DFT results

## SnPb<sub>3</sub>Ge<sub>4</sub>Si<sub>4</sub> (P1, #1)
WC results
remark: doubtful: it includes the strain energy of another functional's geometry
mixing energy relative to SnGeSi and PbGeSi in the C2/m structure: 3.876 meV/atom